ordered In₀.₆₂₅Ga₀.₃₇₅As (space group Pmm2), ordering with Pmm2 symmetry, 54% of pairs unlike; SCAN+rVV10 (remark: doubtful: it includes the strain energy of another functional's geometry); total energy minus that of the Pmm2 configuration in which 38% of pairs are unlike 0.112 meV per atom